DFT results

Crystal  Space group  Case  Method  Remark  IE (semilocal DFT) [eV]  Electron affinity (semilocal DFT) [eV]
orthorhombic K4O(SO4)  Cmc21  (010) surface  r2SCAN+rVV10  -  1.99  0.03
monoclinic Sr2Cu2MgTiS6  P21/c  (10-1) surface, against: TiO2  r2SCAN+rVV10  -  4.12  3.73
monoclinic Cd2SbBr2  P21  (10-2) surface, against: TiO2  DFT (r2SCAN)  -  5.41  4.03
monoclinic GaCl3  C2/m  (20-1) surface, against: GaAs  r2SCAN+rVV10  about 0.4 eV less on a face of like energy  8.34  3.81
CsLi4AlAs2S  Cmce  (010) surface  r2SCAN+rVV10  -  1.14  -0.53
GeSi17C18  Pm  (010) surface, against: Si  r2SCAN+rVV10  -  5.94  3.47
monoclinic Ge3Se5F2  P21  (001) surface  r2SCAN+rVV10  the crystal distorts in a learned potential  7.67  5.91
PbHf2O6  P42/mnm  (110) surface  r2SCAN+rVV10  -  7.85  5.67